DFT results

[r²SCAN ΔSCF] cubic gallium monoarsenide, Tc substituting for Ga, charge 0, atom: As with 1 Tc at 2.39 Å and 3 Ga at 2.47 Å, 2.4 Å from the defect (remark: such values missed their lab check; one k-point can split like atoms by about 0.3 eV): core-level As 3d binding-energy shift (relative to the perfect crystal) = -0.12 eV, initial-state part of the As 3d shift (relative to the perfect crystal) = -0.05 eV, final-state (screening) part of the As 3d shift (relative to the perfect crystal) = -0.07 eV